Simulation summary

surface step Ir(hfac)* + H* → Ir* + Hhfac* on Ir(100), Hhfac: hexafluoroacetylacetone (enol), hfac: hexafluoroacetylacetonate / r2SCAN+rVV10//rev-vdW-DF2 (remark: this method puts whole depositions too far uphill) / reaction energy with each species adsorbed separately 0.15 eV
otherwise clean AlSb(110), reaction H* + H* → H2(g) (recombinative desorption) at two top atoms that face each other across a trough (Al-H and Sb-H), 1.61 nm² cell / RPBE//r2SCAN+rVV10 (remark: not checked against measurements) / energy of reaction to the separated products -0.52 eV / ΔE(ads. products), pre-desorption reaction energy -0.46 eV / desorption energy of the gas-phase product -0.06 eV
Zr₂Al₂O₇ glass, reaction Al-O + HCl → Al-Cl + H-O of one molecule with one Al-O bond, lowest of all such bonds tested / PBE0-D3(BJ) on r2SCAN+rVV10 geometries (remark: the same calculation in r2SCAN+rVV10 missed its lab check on reaction energies; a learned potential made the glass; the search is unsure in glasses with a metal; the attacked bond doesn't fully break) / E(product) − E(empty glass) − E(free molecule) -0.32 eV
dissociation of adsorbed SiH₂I₂ into adsorbed SiH₂I and I on the Br-covered, Si-terminated NbSi₂(101̄2) surface (6.5 Br nm⁻²), slab area 1.53 × 10⁻¹⁴ cm² per cell / RPBE//rev-vdW-DF2 (remark: not checked against measurements; the surface itself rearranges; the layer rearranges into a higher form than its reference, and a lower one may exist) / reaction energy with each species adsorbed separately 1.21 eV
Si(100)-(2×1), with one Cl on each dimer atom, etch step Cl(g) → Cl (on its neighbour Si), with none of the surface's bonds parted (the first reaction of Cl• near the Si-Si back bond of (*Si)2(*SiCl)SiCl; doped with As; As in place of a subsurface Si, two bonds from the site), 1.18 nm² cell / rev-vdW-DF2//r2SCAN+rVV10 (remark: not checked against measurements; the product is barely a minimum; without the halogen atom's spin-orbit coupling) / ΔE_rxn (separated reactants → product) -2.68 eV
(101)-oriented alpha-cristobalite SiO₂ with a silanol number of 4.9 OH/nm2 (all single silanols), reaction O-SiH2(NHtBu)* + NH2 → O-SiH(NHtBu)* + NH3 (hydrogen abstraction by a radical; following O-H* + SiH2(NHtBu)2 → O-SiH2(NHtBu)* + tBuNH2; the grafted Si is bonded to one O of the surface), simulation box cross-sectional area: 1.63 nm2 / HSE06-D3(BJ)//r2SCAN+rVV10 with a ωB97M-V cluster correction (remark: not checked against measurements) / overall reaction energy ΔE (isolated reactants → isolated products) -0.74 eV / reaction energy ΔE from non-interacting reactants to adsorbed products, desorption not included -1.35 eV / E_des of the gas-phase product 0.61 eV
reaction MoH(Cp)* → Mo(Cp)* + H* on Mo/Si-terminated tetragonal MoSi2(110) / rev-vdW-DF2 (remark: this method puts whole depositions too far uphill) / reaction energy with each species adsorbed separately 0.81 eV
bond cleavage in adsorbed AlH(N(CH₃)₂) yielding the adsorbates AlH and N(CH₃)₂ on aluminum-terminated NiAl(100) / rev-vdW-DF2 (remark: this method puts whole depositions too far uphill) / reaction energy with each species adsorbed separately -0.25 eV
borophosphosilicate glass with three B and two P to 14 Si (modelled as Si28B6P4O75), reaction B-O + HBr → B-Br + H-O of one molecule with one B-O bond, at one 1.37 Å bond picked for a low transition state, with the attacked B bonded to 3 O, and the leaving O to 1 B and 1 Si at an angle of 118° to the bond / r2SCAN+rVV10 (remark: this method missed its lab check on reaction energies; the glass is a bond-switching model; the attacked bond doesn't fully break) / E(product) − E(empty glass) − E(free molecule) 0.43 eV
otherwise adsorbate-free Ge(001)-(2×1), reaction PCl2* → PCl* + Cl* (decomposition of an adsorbed fragment; the group's Cl moves to a surface Ge atom that is two bonds from its site, and its P atom bonds to a surface Ge atom that is bonded to its site) at neighbouring atoms of two dimers in one row (Ge-PCl2 and Ge-Cl), slab model with a 2.56 nm² lateral cell / rev-vdW-DF2//r2SCAN+rVV10 (remark: not checked against measurements) / energy change of the reaction -0.29 eV
reaction Sc(N(CH3)2)* → Sc* + N(CH3)2* on Sc/Si-terminated ScSi(010) (axes c < a < b) / rev-vdW-DF2 (remark: this method puts whole depositions too far uphill) / reaction energy with each species adsorbed separately 0.86 eV
reaction Al(C2H5)2(dmap)* → Al(C2H5)2* + dmap* on Al/Cu-terminated θ-CuAl2(101), dmap: 1-dimethylamino-2-propoxide / optB88-vdW//rev-vdW-DF2 (remark: this method puts whole depositions too far uphill) / reaction energy with each species adsorbed separately 0.19 eV
bare Cu2O(111), reaction InMe3 → InMe2* + Me* (dissociative adsorption), simulation box cross-sectional area: 1.24 nm2 / HSE06-D3(BJ)//r2SCAN+rVV10 (remark: not checked against measurements; the reference surface relaxed to a lower form; the surface rearranged as it relaxed) / product energy relative to the isolated reactants -2.12 eV
the reaction NH3* + F* → NH2* + HF* on Al/Ru-terminated RuAl(110) / r2SCAN+rVV10//rev-vdW-DF2 (remark: not checked against measurements; the slab's lower magnetic state isn't used) / reaction energy with each species adsorbed separately 1.01 eV
(110) ZnF₂ surface, ligand transfer F* + NbCl5 → Cl* + NbFCl4, which hands Cl to a top Zn atom (originally bonded to 5 F), periodic surface cell, 1.65 nm² in area / RPBE//r2SCAN+rVV10 (remark: not checked against measurements; the product has a lower form) / energy change from the most tightly bound state found to the separated products 0.23 eV
reaction CHC* → CH* + C* on Ru/Si-terminated CsCl-type RuSi(110) precovered with 14.4 Si per nm², slab area 0.97 × 10⁻¹⁴ cm² per cell / rev-vdW-DF2 (remark: not checked against measurements; an adsorbed state may be short-lived; the surface itself rearranges) / reaction energy with each species adsorbed separately -0.96 eV
reaction Ru(Me-amd)2(CO)2* + H* → Ru(Me-amd)(CO)2* + HMe-amd* on Ru(0001), HMe-amd: N,N'-dimethylacetamidine, Me-amd: N,N'-dimethylacetamidinate / RPBE//rev-vdW-DF2 (remark: this method puts whole depositions too far uphill; a ligand is bound by another atom than usual) / reaction energy with each species adsorbed separately -0.35 eV
non-crystalline SiOₓ of composition x = 1.75 (Si₄₀O₇₀ cell), reaction Si-O + HBr → Si-Br + H-O of one molecule with one Si-O bond, lowest of all such bonds tested / PBE0-D3(BJ) on r2SCAN+rVV10 geometries (remark: the same calculation in r2SCAN+rVV10 missed its lab check on reaction energies; the glass is a bond-switching model) / E(product) − E(empty glass) − E(free molecule) -0.49 eV
the reaction Si2H6* + Cl* → SiH3SiH2* + HCl* on Mo(321) precovered with 7.2 Cl per nm², 1.11 nm² cell / RPBE//rev-vdW-DF2 (remark: not checked against measurements; the layer rearranges into a higher form than its reference, and a lower one may exist; an adsorbed state may be short-lived; it may split as it lands; an adsorbate has partly split) / reaction energy with each species adsorbed separately 0.25 eV
step in which adsorbed MoCl₅ and adsorbed SiCl₃ react to give adsorbed MoCl₄ and adsorbed SiCl₄ on Si-terminated Mo₅Si₃(110) / rev-vdW-DF2 (remark: this method puts whole depositions too far uphill; a bond is so stretched that an adsorbate may be little more than its pieces) / reaction energy with each species adsorbed separately 0.49 eV
silicon-rich hydrogenated amorphous silicon nitride (SiN:H) with 13% H (modelled as Si52N56H16), reaction Si-N + HCl → Si-Cl + H-N of one molecule with one Si-N bond, at one 1.76 Å bond picked for a low product, with the attacked Si bonded to 1 H, 2 N and 1 Si, and the leaving N to 3 Si at angles of 119° and 125° to the bond / PBE0-D3(BJ) on r2SCAN+rVV10 geometries (remark: the same calculation in r2SCAN+rVV10 missed its lab check on reaction energies; the glass is a bond-switching model) / E(product) − E(empty glass) − E(free molecule) -1.14 eV
the reaction Ti(CH3)Cl* → Ti(CH3)* + Cl* on Si/Ti-terminated Ti5Si3(0001) / rev-vdW-DF2 (remark: this method puts whole depositions too far uphill; the program warned about an electronic state) / reaction energy with each species adsorbed separately -0.43 eV
dissociation step *CH₂CHCH → *CH₂CH + *CH on the (100) facet of TiN terminated by both N and Ti / rev-vdW-DF2 (remark: not checked against measurements) / reaction energy with each species adsorbed separately 1.14 eV
Si₄O₅N₂ glass, reaction Si-O + HBr → Si-Br + H-O of one molecule with one Si-O bond, at a typical Si–O–Si linkage of 117°, breaking bond 1.64 Å, target Si bonded to 3 O and 1 N, leaving O to 2 Si / PBE0-D3(BJ) on r2SCAN+rVV10 geometries (remark: the same calculation in r2SCAN+rVV10 missed its lab check on reaction energies; a learned potential made the glass) / E(product) − E(empty glass) − E(free molecule) 1.74 eV
SrTiO₃ glass, reaction Ti-O + NH3 → Ti-NH2 + H-O of one molecule with one Ti-O bond, at one 1.98 Å bond picked for a low transition state and for a low product, with the attacked Ti bonded to 5 O, and the leaving O to 3 Ti and 1 Sr at angles of 96°, 107° and 156° to the bond / r2SCAN on r2SCAN+rVV10 geometries (remark: the same calculation in r2SCAN+rVV10 missed its lab check on reaction energies; a learned potential made the glass; other bonds change too; the search is unsure in glasses with a metal; the attacked bond doesn't fully break) / E(product) − E(empty glass) − E(free molecule) 0.22 eV
reaction Al(C2H5)3Cl* + ZrCpCl2* → Zr(C2H5)CpCl2* + Al(C2H5)2Cl* on Al-terminated D023-ZrAl3(110) / RPBE//rev-vdW-DF2 (remark: this method puts whole depositions too far uphill; a bond is so stretched that an adsorbate may be little more than its pieces) / reaction energy with each species adsorbed separately 0.46 eV
elementary step *CH₃C(CH₃)NC(CH₂)NCH(CH₂)CH₂ → *CH₃C(CH₂)NC(CH₂)NCH(CH₂)CH₂ + *H on the Ni/Si-terminated (010) facet of NiSi in the cell setting with b < a < c / optB88-vdW//rev-vdW-DF2 (remark: not checked against measurements) / reaction energy with each species adsorbed separately -0.70 eV
splitting of surface-bound N₂H₄ into 2 surface-bound NH₂ fragments on the (111) face of rhodium already carrying 3.0 PF₃ per square nanometer, slab area 1.01 × 10⁻¹⁴ cm² per cell / r2SCAN+rVV10//rev-vdW-DF2 (remark: not checked against measurements; the slab's lower magnetic state isn't used) / reaction energy with each species adsorbed separately -1.30 eV
fluorinated monoclinic ZrO₂(1̄11) surface at a F coverage of 18.0 nm⁻², ligand transfer F* + SiCl4 → Cl* + SiFCl3, which hands Cl to a top Zr atom (originally bonded to 5 F and 3 O; already with 1 Cl in place of as many F), periodic surface cell, 1.33 nm² in area / RPBE//r2SCAN+rVV10 (remark: not checked against measurements; the product has a lower form; the starting surface has a lower form; the surface is metastable, as it has a lower form) / overall reaction energy, separated reactants to separated products 1.21 eV / desorption energy of the volatile product -0.53 eV
the reaction SiH4* + Cl* → SiH3* + HCl* on Si-terminated PtSi(011) (axes b < a < c) precovered with 6.3 Cl per nm², 1.58 nm² cell / r2SCAN+rVV10//rev-vdW-DF2 (remark: not checked against measurements; the layer rearranges into a higher form than its reference, and a lower one may exist; the surface itself rearranges) / reaction energy with each species adsorbed separately -0.14 eV
CH₃C(CH₃)N* → CH₃CCH₃* + N* on the Al-terminated Ni₂Al₃(101̄1) surface / rev-vdW-DF2 (remark: not checked against measurements) / reaction energy with each species adsorbed separately -0.82 eV
SiH₃CH₃_ad → CH₃_ad + SiH₃_ad on Br-precovered Mo₃Si(110) (Si-term., 7.4 Br_ad/nm²), slab area 1.35 × 10⁻¹⁴ cm² per cell / RPBE//rev-vdW-DF2 (remark: not checked against measurements; the layer rearranges into a higher form than its reference, and a lower one may exist; an adsorbed state may be short-lived) / reaction energy with each species adsorbed separately 2.41 eV